Computed values

| crystal | functional | remark | work of separation [J/m²] |
|---|---|---|---|
| Fm-3m TiN(100) on Fm-3m HoN(100) | r2SCAN+rVV10 | this method failed a lab check: work of separation | 1.04 |